r²SCAN+rVV10 run on C9H8O (P21/c) finished: elastic constant (C11) = 18.7 GPa, elastic constant (C12) = 7.5 GPa, elastic constant (C13) = 14.3 GPa, elastic constant (C22) = 15.4 GPa, elastic constant (C23) = 5.0 GPa, elastic constant (C33) = 42.2 GPa
r²SCAN+rVV10 run on Ba3AlAs3 (Cmce, #64) finished: elastic constant (C44) = 19.7 GPa, elastic constant (C55) = 13.1 GPa, elastic constant (C66) = 16.7 GPa
r²SCAN+U run on Ca2Fe2O5 (Pnma) finished: elastic constant (C11) = 211 GPa, elastic constant (C12) = 94.2 GPa, elastic constant (C13) = 96.2 GPa, elastic constant (C22) = 206 GPa, elastic constant (C23) = 108 GPa, elastic constant (C33) = 227 GPa
r2SCAN meta-GGA run on Y3Ga5HfO14 (P321, #150) finished: elastic constant (C11) = 187 GPa, elastic constant (C12) = 120 GPa, elastic constant (C13) = 104 GPa, elastic constant (C33) = 309 GPa, elastic constant (C44) = 24.3 GPa, elastic constant (C14) = -4.8 GPa
r²SCAN+U run on Ca2CrF6 (P21/c) finished: elastic constant (C46) = 4.7 GPa
r2SCAN meta-GGA run on FeIr2 (Cm, #8) finished: elastic constant (C46) = 30.8 GPa
r2SCAN meta-GGA run on CaSi3 (I4/mmm, #139) finished: elastic constant (C11) = 132 GPa, elastic constant (C12) = 29.6 GPa, elastic constant (C13) = 26.8 GPa, elastic constant (C33) = 119 GPa, elastic constant (C44) = 41.9 GPa, elastic constant (C66) = 63.1 GPa
r2SCAN meta-GGA run on hexagonal elpasolite Cs2NaGaF6 finished: elastic constant (C11) = 67.2 GPa, elastic constant (C12) = 26.6 GPa, elastic constant (C13) = 24.6 GPa, elastic constant (C33) = 71.8 GPa, elastic constant (C44) = 18.9 GPa, elastic constant (C14) = -2.4 GPa
r2SCAN meta-GGA run on V12Rh3Pt (Pmmm, #47) finished: elastic constant (C11) = 439 GPa, elastic constant (C12) = 133 GPa, elastic constant (C13) = 132 GPa, elastic constant (C22) = 439 GPa, elastic constant (C23) = 132 GPa, elastic constant (C33) = 439 GPa
r2SCAN meta-GGA run on Cu6Zn2Al (C2/m) finished: elastic constant (C11) = 219 GPa, elastic constant (C12) = 126 GPa, elastic constant (C13) = 86.0 GPa, elastic constant (C22) = 179 GPa, elastic constant (C23) = 119 GPa, elastic constant (C33) = 225 GPa
r2SCAN meta-GGA run on BaCuBS3 (C2/m, #12) finished: elastic constant (C11) = 57.1 GPa, elastic constant (C12) = 19.6 GPa, elastic constant (C13) = 11.1 GPa, elastic constant (C22) = 102 GPa, elastic constant (C23) = 18.8 GPa, elastic constant (C33) = 69.3 GPa
r2SCAN meta-GGA run on Y2NiSn6 (Cmmm, #65) finished: elastic constant (C44) = 40.0 GPa, elastic constant (C55) = 59.8 GPa, elastic constant (C66) = 44.6 GPa